Computed values

According to DFT-r2SCAN, SmTi2Ir2 (space group I4/mmm) has an energy of formation of -0.90 eV per atom.